{"compound": "wurtzite cadmium telluride", "space_group": "P6_3mc, hexagonal", "expt.": "CdTe (zincblende, F-43m): electron mass = 0.096 m_e (298 K)", "method": "DFT (LDA)", "electron effective mass m* [m_0]": 0.06}